DFT results

compound & symmetry & system & method & remark & d(W–W) (most elongated W–W bond, tensile strain ε = 30%) [Å] & d(W–W) (most elongated W–W bond, tensile strain ε = 32.5%) [Å] & d(W–W) (most elongated W–W bond, tensile strain ε = 35%) [Å] & d(W–W) (most elongated W–W bond, tensile strain ε = 37.5%) [Å] & d(W–W) (most elongated W–W bond, tensile strain ε = 40%) [Å] \\
\hline
W (tungsten) & Pm$\bar{3}$n & A15-type, [100] tensile loading, transverse and shear stresses relaxed & r2SCAN & past the first instability in r2SCAN & 3.283 & 3.346 & 3.409 & 3.472 & 3.536 \\